Simulation summary

| crystal | system | functional | remark | distance of the incident particle from the nearest target atom 1.2 fs into the simulation [angstrom] | distance of the incident particle from the nearest target atom 7.1 fs into the simulation [angstrom] | distance of the incident particle from the nearest target atom 13 fs into the simulation [angstrom] | distance of the incident particle from the nearest target atom 19.3 fs into the simulation [angstrom] | distance of the incident particle from the nearest target atom 25.9 fs into the simulation [angstrom] | distance of the incident particle from the nearest target atom 40.2 fs into the simulation [angstrom] |
|---|---|---|---|---|---|---|---|---|---|
| Ge(100)-(2×1), with one Cl on each dimer atom | one impact of a neutral 25 eV Ar atom, incident along the normal, aimed at a point 0.1 Å from the highest atom, which is Cl, on a line that passes 0.10 Å from Cl 2.0 Å above the top and 0.69 Å from Ge at the top, slab at 0 K, depths below the host's highest atom, negative above it | r²SCAN molecular dynamics | one trajectory, not a mean | 3.68 | 3.03 | 2.38 | 1.79 | 1.57 | 2.42 |